| formula | symmetry | case | method | average displacement of first-nearest-neighbor atoms away from the defect site [angstrom] | displacement d_max of the most displaced host atom [angstrom] |
|---|---|---|---|---|---|
| ordered Sn₀.₅Si₀.₅C | No. 115 | neutral Si-site vacancy (VSi), 32-atom simulation cell | DFT (PBE) | 0.361 | 0.363 |